Stillinger-Weber (force field) gives Cd6Zn2SSe7 in P3m1 (+1.5% biaxial strain in the (0001) plane) a ΔE vs. the undeformed cell of 4.456 meV per atom and an average in-plane stress (σxx + σyy)/2 (tensile > 0) of 1.800 GPa.
LDA gives Cl2CsIn in C2/c, No. 15 a calculated minimum direct band gap of 2.016 eV.
PBEsol predicts that CuGaMg4 in I422, No. 97 has a ρ × λ parallel to the c axis of 11.01 10⁻¹⁶ Ω m².
DD-r2SCANH gives HgTe5Zn4 in I-4m2, No. 119 a calculated minimum direct band gap of 1.547 eV.
r2SCAN gives HfO2 in Pca21 (-4.5% uniaxial strain along [001], other dimensions held) a calculated energy gap of 5.06 eV. Measurements on HfO2 (phase not stated) find a band gap of 5.6 eV (approximate, gate dielectric).
PET-MAD-S 1.6 (machine-learned potential) gives Al2InN3 in Imm2, No. 44 (+1.2% biaxial strain in the (001) plane) an average κL at 300 K of 73.87 W/m·K and a lattice thermal conductivity (κxx + κyy + κzz)/3 at 300 K with one isotope per element of 74.21 W/m·K.
PBEsol predicts that BGa2LuRu2 in P4/mmm, No. 123 (remark: without LO-TO splitting) has an ω_max(Γ) of 616 cm-1.
HSE06+D3(BJ) gives Hf2S6Sn in C2/m, No. 12 a V/N of 21.6 Å3/atom.